Simulation summary

Within ωB97M-V//ωB97X-D3(BJ), the entrance-channel complex of the gas-phase BCl$_{3}$ + CH$_{3}$CH(CH$_{3}$)OH → BCl$_{2}$OCH(CH$_{3}$)$_{2}$ + HCl protolysis (singlet state) (remark: not checked against measurements) is found to have an enthalpy at 298 K relative to the separated reactants of -60.9 kJ/mol. the isolated neutral Ne–Ru diatomic system (energetically most favorable electronic state identified) was studied in scalar-relativistic r2SCAN, where its highest occupied orbital energy (1.8 Å apart) equals -3.85 eV, its highest occupied orbital energy (2 Å apart) equals -4.14 eV, its highest occupied orbital energy (2.2 Å apart) equals -4.17 eV, its highest occupied orbital energy (2.4 Å apart) equals -4.19 eV, its highest occupied orbital energy (2.6 Å apart) equals -4.21 eV and its highest occupied orbital energy (2.8 Å apart) equals -4.23 eV. Within harmonic transition-state theory on rev-vdW-DF2, the elementary step CH$_{3}$C(CH$_{2}$)CH$_{2}$* → CH$_{3}$C(CH)CH$_{2}$* + H* at the Al/Rh-terminated (110) surface of RhAl (remark: this method missed its lab check on barriers) is found to have a log10 of the forward rate constant in s⁻¹ (200 °C) of 5.4, a log10 of the forward rate constant in s⁻¹ (300 °C) of 6.7, a log10 of the forward rate constant in s⁻¹ (400 °C) of 7.7 and a log10 of the backward rate constant in s⁻¹ (300 °C, per site at unit coverages) of 8.4. antipolar Pbca-HfO$_{2}$ with 12.5% of the host cations replaced by gadolinium and 12.5% by niobium (σ = 0, single SQS configuration, Hf$_{24}$Gd$_{4}$Nb$_{4}$O$_{64}$) was studied in r2SCAN+rVV10 (remark: not checked against measurements), where its energy relative to the polar Pca21 phase equals -13.3 meV per formula unit. Within PBEsol ΔSCF on r2SCAN+rVV10 geometries, an N atom (in C6H18N3Sn; bonded to 2 C and Sn, and to Zn of the surface; one of 2 alike) of the adsorbed product of the step O-H* + Sn(NMe2)4 → O-Sn(NMe2)3* + HNMe2 on hydroxylated wurtzite ZnO(0001) (5.6 bridging OH/nm²) (adsorbed at a surface density of 0.92 × 10¹⁴ per cm²) (remark: its lab check passed, but had no case like this; the slab has an unscreened polarization field; the slab's own field lowers the top's lines by roughly 0.2 eV against the substrate's; the product may have lower forms) is found to have a core-level N 1s binding energy (from the vacuum level of the adsorbate-free surface, calibrated to one measured line) of 401.32 eV. Sn-substituted perovskite SrTiO$_{3}$ (5 Sn on Ti sites per 8 formula units) (one special quasirandom structure, stress-free, space group P1) was studied in DD-PBE0 on r2SCAN+rVV10 geometries (remark: not checked against measurements; its symmetry isn't settled), where its calculated band gap equals 4.73 eV. N on O's site in amorphous In-Ga-Zn oxide (In:Ga:Zn = 1:2:1) (at an O site originally bonded to Zn at 1.99 Å, In at 2.16 Å, Ga at 2.18 Å, In at 2.23 Å) was studied in HISS (remark: a learned potential made the glass; not checked against measurements, and a related check on crystals missed; a single hole may be bound too weakly; one site in one model), where its transition level below conduction band (+1/0) equals 2.75 eV, its transition level below conduction band (0/-1) equals 0.87 eV, its transition level above valence band (+1/0) equals 0.87 eV and its transition level above valence band (0/-1) equals 2.75 eV. Within GGA-PBEsol, perovskite SrHfO3 with 1 Si for Hf in 8 formula units (stress-free, space group R-3, pseudocubic axes a ≤ b ≤ c, single domain at 0 K and fixed strain) (remark: the same calculation in r2SCAN+rVV10 missed its lab check) is found to have a mean static permittivity of 38.9, a static permittivity along a of 38.9, a static permittivity along b of 38.9 and a static permittivity along c of 38.9. TaCl$_{4}$ on the Si-terminated (10-12) surface of TaSi$_{2}$ was studied in rev-vdW-DF2 (remark: some starts fell apart, so it may be short-lived), where its zero-point energy change on adsorption equals 0.02 eV, its net Bader charge on the adsorbate equals -1.22 e, its work function change on adsorption (one adsorbate per 1.53 nm²) equals 0.17 eV and its highest harmonic wavenumber of the adsorbate equals 253 cm-1. the deprotonation of [Hf(C$_{6}$H$_{4}$O$_{2}$)(OH)$_{2}$(H$_{2}$O)$_{2}$] to [Hf(C$_{6}$H$_{4}$O$_{2}$)(OH)$_{3}$(H$_{2}$O)]⁻ and H⁺ in aqueous solution (ligand, in any protonation state: catecholate) was studied in ωB97M-V/C-PCM//B3LYP-D4 with no outer waters and a literature proton hydration energy (remark: the same calculation in ωB97M-V/SMD missed its lab check), where its pKa at 25 °C equals 2.5. Al(C$_{2}$H$_{5}$)F on Al/Ir-terminated IrAl(110) was studied in rev-vdW-DF2 (remark: this method missed its lab check), where its formation energy (against Al(s), CH4(g), HF(g) and H2(g)) equals -2.05 eV. Ca-substituted perovskite BaTiO$_{3}$ (3 Ca on Ba sites per 8 formula units) (zero-stress SQS, single configuration, sp. gr. Pmm2, pseudocubic c ≥ b ≥ a) was studied in r2SCAN+rVV10 (remark: this method missed its lab check; the perovskite cell's tilts and polarity may come from its cation order; the cell is polar, so this may be a frozen ferroelectric's response), where its soft-mode frequency along a equals 99 cm-1, its soft-mode frequency along b equals 94 cm-1, its soft-mode frequency along c equals 172 cm-1, its soft-mode share of the ionic permittivity along a equals 0.19, its soft-mode share of the ionic permittivity along b equals 0.55 and its soft-mode share of the ionic permittivity along c equals 0.40. Within HSE06 hybrid DFT, polar orthorhombic (Pca21) Hf$_{0.75}$Zr$_{0.25}$O$_{2}$ with Sr on 6.25% of the cation sites and compensating vacancies on 3.12% of the O sites (σ = 0, single SQS configuration, Hf$_{23}$Zr$_{7}$Sr$_{2}$O$_{62}$) is found to have a mean static permittivity (at fixed strain) of 22.2, a static permittivity along the long axis a (at fixed strain) of 20.4, a static permittivity along b (at fixed strain) of 22.3 and a static permittivity along the polar axis c (at fixed strain) of 23.8. Within GGA-PBEsol, interstitial Fe in rutile SnO2 (P42/mnm) (charge +3, 5 unpaired electrons) (remark: rough, as an atom is too loosely held to be harmonic) is found to have a stretching force constant between Fe and O (the 2 nearest O) of 10.6 eV/Å² and a stretching force constant between Fe and O (the 3rd to 6th nearest O) of 1.2 eV/Å². Within ωB97M-V/SMD//B3LYP-D4 with 12 explicit outer waters, the reaction of [SiO$_{2}$(OH)$_{2}$]²⁻ with C$_{6}$H$_{5}$NO$_{2}$ in water to give [SiO$_{2}$(C$_{6}$H$_{4}$NO$_{2}$)(OH)]²⁻ and H$_{2}$O (ligand, in any protonation state: picolinate) (remark: not checked against measurements, and ωB97M-V/SMD's mean absolute error on binding constants is 1.8 log units) is found to have a log10 of the equilibrium constant at 25 °C of -8.9 and a standard Gibbs energy of reaction at 25 °C of 50.5 kJ/mol. The V$_{Zr}$–V$_{O}$ center in m-zirconium(IV) oxide (charge -3, spin 1/2, on the O site with 3 Zr at a mean 2.09 Å, about C1 symmetry, nucleus: O with 2 Zr at 1.94 to 1.95 Å, 3.66 Å from the atom with the most spin) was studied in r2SCAN on HSE06 geometries (remark: in a test radical the isotropic part was over 25% off the all-electron value), where its isotropic ¹⁷O hyperfine coupling a equals -5.99 MHz and its axial ¹⁷O hyperfine coupling b (A∥ = a + 2b) equals -1.20 MHz. HCl adsorbed on β-Si3N4(0001) with 6.0 NH2 and 6.0 NH per nm² (coverage 0.67 per nm², intact) was studied in ωB97M-V//r2SCAN+rVV10 (remark: not checked against measurements; at best metastable, as a reacted form is lower in r2SCAN+rVV10), where its adsorption energy (negative if bound) equals -0.14 eV. Within rev-vdW-DF2//r2SCAN+rVV10, the etch step *ReCl2 + *Cl → ReCl3(g) (the Re is an adatom, and takes Cl from the terrace) on Re(0001) with 1.0 Cl per nm² on its terrace (1.05 nm² cell) (remark: not checked against measurements; the open-shell product is less sure) is found to have a reaction energy (to the separated products) of 6.44 eV and a desorption energy of the gaseous product of 5.42 eV. Within r2SCAN+rVV10, the reaction O-[C4H12NSi]* + Hf(NO3)4 → O-Hf(NO3)3* + [C4H12NSi]NO3 at a full inhibitor layer of bis(dimethylamino)dimethylsilane (bound by SiMe2(NMe2)2 + H* → SiC4H12N* + C2H7N; 2.1 per nm²) on amorphous SiO$_{2}$ with 4.1 OH/nm² (in-plane cell area 1.45 nm²) (remark: not checked against measurements; one patch of a glass that a learned potential made; the slab has a lower form) is found to have a transition-state energy (relative to the separated reactants) of 1.70 eV, an activation barrier (from the adsorbed state) of 2.24 eV, a reaction energy (from the separated reactants to the adsorbed products) of 0.10 eV and a reaction energy (from the separated reactants to the separated products) of 0.55 eV. Within rev-vdW-DF2//r2SCAN+rVV10, the reaction AlMe3 → AlMe2* + Me* (AlMe3 = trimethylaluminium) on pristine (100) surface of TiN (in-plane cell area 1.16 nm²) (remark: not checked against measurements) is found to have a reaction energy (from the separated reactants to the adsorbed products) of -0.62 eV. Within ωB97M-V//ωB97X-D3(BJ), the gas-phase ion-pair formation e⁻ + IrCp(PMe3) → IrCp⁻ + PMe3⁺ + e⁻ (remark: not checked against measurements) is found to have a thermochemical threshold energy at 0 K of 9.57 eV. Tl substituting for Au at the Σ7 (321)[-111] symmetric tilt grain boundary in fcc Au (one Tl atom per 0.32 nm² of boundary, pulled along its normal at 0 K with the lateral lattice held, 44-site bicrystal 5.1 Å across at its narrowest with boundaries 12 Å apart, strain counted from the clean bicrystal's length, tension positive) was studied in RPBE, where its normal stress (at 0% strain) equals -2.3 GPa and its normal stress (at 3% strain) equals 0.9 GPa. A free-standing 4.91 nm thick (111) film of CoSi2 (Fm-3m) (48 atomic layers, both faces Si-terminated and cut 0.77 Å above the next Co layer) was studied in RPBE on rescaled r2SCAN geometries (remark: this method missed its lab check on elements' work functions), where its work function equals 4.99 eV. Within GGA-PBEsol, polar orthorhombic (Pca21) ZrO$_{2}$ with Mg on 3.12% of the cation sites and compensating vacancies on 1.56% of the O sites ((001)-oriented film at 0% epitaxial strain, biaxial, one Zr$_{31}$MgO$_{63}$ special quasirandom structure, uniform switching in which polar layers become spacers and vice versa) (remark: the same calculation in r2SCAN+rVV10 missed its lab check; real films switch at far lower fields) is found to have an intrinsic coercive field from the path's steepest slope (forward) of 8.3 MV/cm and an intrinsic coercive field from the path's steepest slope (backward) of 6.4 MV/cm. the reaction CH3C* → CH2C* + H* on Si-terminated ZrSi2(021) (axes c < a < b) was studied in rev-vdW-DF2 (remark: not checked against measurements), where its reaction energy (each species adsorbed separately) equals 0.16 eV. Within r2SCAN+rVV10, a slab model of the tetragonal HfO$_{2}$ (100) surface (P42/nmc, free-standing, 16 cation layers) (Miller indices referred to a 3.6 × 3.6 × 5.2 Å cell, clean surface) (remark: the same calculation in HSE06 missed its lab check; the k-mesh can miss a band edge) is found to have an ionisation energy (from the bulk band edge, mean of both faces) of 6.20 eV. V$_{O}$ in hexagonal lanthanum sesquioxide (O site with 6 La ligands, mean bond length 2.73 Å, net spin moment 1 μB when the charge is +1 and 0 μB when it is 0) was studied in r2SCAN meta-GGA (remark: such energies were too low in their lab check), where its vertical emission energy if radiative (electron capture at charge +1) equals 0.16 eV and its vertical photoionization energy (electron release from charge 0) equals 1.33 eV. AlI* on Cu(111) was studied in optB88-vdW//rev-vdW-DF2 (remark: the same calculation in rev-vdW-DF2 missed its lab check), where its adsorption energy (negative if bound) equals -2.18 eV and its formation energy (against Al(s), HI(g) and H2(g)) equals -1.86 eV. Within PBE0-D3(BJ)//ωB97X-D3(BJ), dissociative electron capture by gaseous SbF$_{2}$Br to give SbF$_{2}$ + Br⁻ (remark: not checked against measurements) is found to have a thermochemical threshold energy at 0 K of -0.21 eV. Vacancy-trapped oxygen in nickel (Fm-3m, #225) (FM, O coordinated by 4 Ni, including the vacancy formation energy, relative to O$_{2}$ gas) was studied in PBEsol on rescaled RPBE geometries (remark: not checked against measurements), where its solution energy (without zero-point energy) equals 0.77 eV and its solution energy (with zero-point energy from RPBE) equals 0.78 eV. An O atom (bonded to 1 In, 1 Ga and 2 Zn at 1.94 to 2.22 Å) in low-density amorphous structure of InGaZnO$_{4}$ at 5.24 grams per cubic centimetre (undefected host, quenched structure no. 1) was studied in r2SCAN meta-GGA (remark: such values missed their lab check; a learned potential made the glass; the sign means little, as η is near 1), where its quadrupole coupling C_Q of ¹⁷O equals 2.59 MHz and its field-gradient asymmetry η equals 0.90. An In atom (bonded to 6 O at 2.14 to 2.41 Å) in amorphous In$_{2}$O$_{3}$ (a-In$_{2}$O$_{3}$) (undefected host, quenched structure no. 4) was studied in LAK on r2SCAN geometries (remark: such values missed their lab check, which had only other elements; a learned potential made the glass), where its quadrupole coupling C_Q of ¹¹⁵In equals -155 MHz.